Computed values

tetragonal AgBO4Zn2 (I-42m, no. 121) | r²SCAN | vibrational frequency with the highest IR intensity: 869 cm-1 | intensity of the strongest infrared line: 2425 km/mol | infrared intensity sum: 5474 km/mol | ωLO,max: 972 cm-1